DFT results

1. ThSbTe(100) surface (P4/nmm, #129), film thickness 8.8 Å: PET-OMat-S (machine-learned potential) surface energy γ 0.67 J m-2
2. titanium phosphide TiP (P6$_3$/mmc, #194), (11-20) surface plane, film thickness 3.5 Å: GGA-PBEsol surface energy γ 1.48 J m-2
3. B2 CsH(110) surface, film thickness 13.6 Å: DFT-LDA (remark: doubtful: it includes the strain energy of another functional's geometry) surface energy γ 0.25 J m-2
4. Mn-Co-Ni compound Mn$_2$CoNi (P4/mmm, #123), (110) surface plane, film thickness 6.1 Å: GGA-PBEsol surface energy γ 2.44 J m-2
5. lead zirconium titanium oxide Pb$_2$ZrTiO$_6$ (Amm2, #38), (010) surface plane, film thickness 16.1 Å: GGA-PBE surface energy γ 0.61 J m-2
6. Pb3S2Se (Immm), (001) surface, 6.3 Å film: PET-OMAD-S (machine-learned potential) surface energy γ 0.70 J m-2
7. Zr4TiC5 (C2/m), (100) surface, 4.7 Å film: GGA-PBE surface energy γ 3.76 J m-2
8. Ta-W-Mo compound Ta$_2$WMo$_2$ (Fmmm, #69), (010) surface plane, film thickness 4.6 Å: PET-OMAD-S (machine-learned potential) surface energy γ 2.83 J m-2
9. ordered In$_{0.5}$Ga$_{0.5}$N(11-20) surface (R3m, #160), film thickness 8.5 Å: vdW-DF-cx (remark: doubtful: it includes the strain energy of another functional's geometry) surface energy γ 1.57 J m-2
10. molybdenum nitride Mo$_2$N (R-3m, #166), (11-20) surface plane, film thickness 7.3 Å: GGA-PBEsol (remark: doubtful: it includes the strain energy of another functional's geometry) surface energy γ 3.09 J m-2
11. orthorhombic TiNiSi(100) surface, film thickness 12.2 Å: GGA-PBE (remark: doubtful: it includes the strain energy of another functional's geometry) surface energy γ 2.68 J m-2
12. Co-Pd compound Co$_6$Pd (C2/m, #12), (100) surface plane, film thickness 11.8 Å: GGA-PBEsol surface energy γ 2.94 J m-2
13. B20 RhGe (P213), (001) surface, 7.3 Å film: r²SCAN (remark: doubtful: it includes the strain energy of another functional's geometry) surface energy γ 1.17 J m-2
14. ordered PbSe$_{0.5}$Te$_{0.5}$(110) surface (P4mm, #99), film thickness 12.7 Å: GGA-PBEsol surface energy γ 0.20 J m-2
15. ordered In$_{0.4}$Ga$_{0.6}$As(010) surface (Cm, #8), film thickness 8.2 Å: MACE-MPA-0+D3(BJ) (machine-learned potential) surface energy γ 0.71 J m-2
16. GaAlAsSb (P3m1), (11-20) surface, 4.2 Å film: GGA-PBE surface energy γ 0.40 J m-2
17. CuSbS$_2$(100) surface (Pmn2$_1$, #31), film thickness 3.9 Å: GGA-PBEsol surface energy γ 0.20 J m-2
18. ordered Zr$_{0.5}$Ti$_{0.5}$Cu(110) surface (P4/mmm, #123), film thickness 8.9 Å: GGA-PBE surface energy γ 1.61 J m-2
19. Hf$_2$CN(11-20) surface (R-3m, #166), film thickness 4.8 Å: GGA-PBEsol surface energy γ 3.69 J m-2
20. lanthanum boride LaB$_6$ (Pm-3m, #221), (111) surface plane, film thickness 11.9 Å: PET-OMAD-S (machine-learned potential) surface energy γ 1.46 J m-2
21. zirconium niobium carbide ZrNbC$_2$ (R-3m, #166), (11-20) surface plane, film thickness 6.5 Å: GGA-PBE surface energy γ 3.08 J m-2
22. galena (PbS) (Fm-3m), (001) surface, 14.8 Å film: PET-OMat-S (machine-learned potential) surface energy γ 0.20 J m-2
23. Cd$_3$S$_2$Se(100) surface (Imm2, #44), film thickness 8.4 Å: GGA-PBEsol surface energy γ 0.39 J m-2
24. thallium bismuth telluride TlBiTe$_2$ (R-3m, #166), (10-10) surface plane, film thickness 6.6 Å: RPBE (remark: doubtful: it includes the strain energy of another functional's geometry) surface energy γ 0.26 J m-2